Simulation summary

Nb2CN (R-3m), biaxially strained by -0.75% in the (0001) plane
functional: PBEsol
density of states within about 0.4 eV of the Fermi level: 0.417 states/eV per atom
mean in-plane stress, positive in tension: -4.016 GPa

orthorhombic NiBiO3 (Pnma), (001) in-plane biaxial strain of +3%, no out-of-plane cell relaxation
functional: LDA
density of states within about 0.4 eV of the Fermi level: 0.516 states/eV per atom
mean in-plane stress, positive in tension: 11.24 GPa